Computed values

Calculations on Lu4CS3 (space group #139) (fixed Sc4CS3 cell) with r²SCAN yield a DOS within ~0.2 eV of E_F of 0.241 states/eV per atom.

Calculations on ScSi2 (space group I41/amd) with WC yield a DOS within ~0.2 eV of E_F of 0.396 states/eV per atom.

With AM05+U, we obtain for the calcium bismuth antimonide Ca2BiSb2 (space group #71) a DOS within ~0.2 eV of E_F of 0.409 states/eV per atom.

With HSE, we obtain for SrAuSi (space group P63/mmc) a DOS within ~0.2 eV of E_F of 0.586 states/eV per atom.

With optB88-vdW, we obtain for Sr2RhGaN (space group P4/mmm) a DOS within ~0.2 eV of E_F of 0.616 states/eV per atom.

Calculations on Ba2Cu3 intermetallic (space group #166) with HSE yield a DOS within ~0.2 eV of E_F of 0.478 states/eV per atom, a G_H of 13.25 GPa, a VRH Young's modulus of 33.80 GPa, an elastic tensor component C11 of 44.04 GPa, an elastic tensor component C12 of 17.47 GPa and an elastic tensor component C13 of 17.73 GPa.

With GGA-PBEsol, we obtain for the beryllium lead sulfide BePb4S5 (space group #71) a DOS within ~0.2 eV of E_F of 0.078 states/eV per atom.

With GGA-PBEsol, we obtain for TiTaWAg (space group P4mm) (on the lattice of TiTaWRu) a DOS within ~0.2 eV of E_F of 0.932 states/eV per atom, a Fermi-surface average of v_F of 3.506 10⁵ m/s, a ħω_p (directional average) of 4.999 eV, a ħω_p,ab of 4.743 eV, an unscreened plasma frequency along c of 5.476 eV and a direction-averaged ρλ of 8.299 10⁻¹⁶ Ω m².